Computed values

A P-on-O substitution in zinc oxide (ZnO) was studied in DD-RSH-CAM, where its distance between P and its nearest neighbor O in the +7 charge state equals 1.53 Å, its off-center distance of the P dopant, charge state +7 equals 1.80 Å, its distance between P and its nearest neighbor O in the +3 charge state equals 1.56 Å and its off-center distance of the P dopant, charge state +3 equals 2.31 Å.
Within r²SCAN, P on La's site in cubic La2O3 (space group Ia-3) (on the 8a site with 6 O neighbours at a mean 2.45 Å) is found to have a distance between P and its nearest neighbor O in the +2 charge state of 1.54 Å, an off-center distance of the P dopant, charge state +2 of 0.77 Å, a distance between P and its nearest neighbor O in the 0 charge state of 1.64 Å and an off-center distance of the P dopant, charge state 0 of 0.71 Å.